DFT results

Q: What does HSE06 give for Al2GeTe in I-42d, no. 122?
A: The ΔH_f is -0.3 eV atom⁻¹.

Q: What does r²SCAN+rVV10 give for Dy3TlS in Pnma?
A: The ΔH_f is -1.2 eV atom⁻¹.